With r²SCAN, we obtain for substitutional Sn on the Si site at the C core of the vacancy Frank partial in hexagonal carborundum (space group P6₃mc, no. 186) (polytype 4H, Burgers vector b = 1/4[0001], line sense ⟨11-20⟩, fault lying in (0001), best core structure located, defects 12.3 Å apart along the core) (remark: not checked against measurements) a charge transition level ε(+2/+1) at the dislocation core, relative to the bulk VBM of 0.66 eV and a charge transition level ε(+1/0) at the dislocation core, relative to the bulk VBM of 0.89 eV.